Simulation summary

Crystal, Space group, Case, Functional, Remark, Result
cubic diamond (C), -, "nitrogen–aluminum complex (N_C–Al_C), charge +1, spin 1/2, about Cs symmetry, nucleus: C with 4 C at 1.53 to 1.54 Å, 2.37 Å from the atom with the most spin, mean of 2 alike", PBEsol on HSE06 geometries, probably depends on the cell's size, isotropic ¹³C hyperfine coupling a 5.18 MHz; axial ¹³C hyperfine coupling b (A∥ = a + 2b) 3.26 MHz; net spin on the atom (in its Voronoi cell) 0.022 electrons
4H-SiC, P63mc, "Be on Si's site next to N on C's site, 4H polytype, charge 0, spin 1/2, on the hexagonal site of C and the hexagonal site of Si, about Cs symmetry, nucleus: C with 4 Si at 1.89 to 1.91 Å, 2.98 Å from the atom with the most spin, mean of 2 alike", r²SCAN on HSE06 geometries, in a test radical the isotropic part was over 25% off the all-electron value, isotropic ¹³C hyperfine coupling a 14.6 MHz; axial ¹³C hyperfine coupling b (A∥ = a + 2b) 6.59 MHz